Task: estimate the LDA result for In incorporated on the Ga sublattice (In_Ga) (site 4 of 5) in Ga5Al3N5P3 [P3m1, No. 156] (1 out of 15).
Answer: electronic DOS in a window of about ±0.4 eV centered on the Fermi energy 0.077 states/eV per atom

Task: estimate the rVV10 result for a neutral S-site vacancy (V_S) (next to 1 Ta and 2 Zr) in zirconium tantalum sulfide (Zr3TaS8) [R-3m, No. 166] (24-atom supercell).
Answer: electronic DOS in a window of about ±0.4 eV centered on the Fermi energy 0.441 states/eV per atom

Task: estimate the r2SCAN+SOC result for a neutral Ge vacancy (next to 4 Ta, 4 V and 1 Zr) in ZrTaV2Ge2 [P4mm] (24-atom cell).
Answer: electronic DOS in a window of about ±0.4 eV centered on the Fermi energy 0.573 states/eV per atom

Q: What does HSE06 give for neutral interstitial O (O_i) in intermetallic ScCoPdZn [F-43m, No. 216] (32-atom supercell)?
A: The electronic DOS in a window of about ±0.4 eV centered on the Fermi energy is 0.280 states/eV per atom.

Task: estimate the r2SCAN result for titanium tungsten carbide (Ti2W2C3) [R3m, No. 160].
Answer: electronic DOS in a window of about ±0.4 eV centered on the Fermi energy 0.407 states/eV per atom

Task: estimate the r2SCAN+SOC result for Hf incorporated on the Y sublattice (Hf_Y) in intermetallic YScAg4 [P4/mmm, No. 123] (1 out of 4).
Answer: electronic DOS in a window of about ±0.4 eV centered on the Fermi energy 0.379 states/eV per atom

Q: What does HSE03 give for a neutral Zr-site vacancy (V_Zr) (12-fold site) in zirconium boride (Zr3B4) [Immm, No. 71] (35-atom supercell)?
A: The electronic DOS in a window of about ±0.4 eV centered on the Fermi energy is 0.441 states/eV per atom.

Q: What does vdW-DF2 give for neutral antisite Ru on the W sublattice (Ru_W) in intermetallic Ti2WRu [P4/mmm, No. 123] (32-atom supercell)?
A: The electronic DOS in a window of about ±0.4 eV centered on the Fermi energy is 0.786 states/eV per atom.

Task: estimate the MN15-L result for intermetallic RuNiCuAl3 [P3m1, No. 156].
Answer: electronic DOS in a window of about ±0.4 eV centered on the Fermi energy 0.430 states/eV per atom

Task: estimate the optB88-vdW result for intermetallic Ru3PtAl4 [R-3m, No. 166].
Answer: electronic DOS in a window of about ±0.4 eV centered on the Fermi energy 0.411 states/eV per atom

Q: What does LDA give for Ca incorporated on the Ti sublattice (Ca_Ti) in hexagonal TiB2 (1 out of 8)?
A: The electronic DOS in a window of about ±0.4 eV centered on the Fermi energy is 0.183 states/eV per atom.

Q: What does SG4 give for Sc incorporated on the Ta sublattice (Sc_Ta) in intermetallic Ta2VRh [P4_2/mmc, No. 131] (1 out of 16)?
A: The electronic DOS in a window of about ±0.4 eV centered on the Fermi energy is 0.843 states/eV per atom.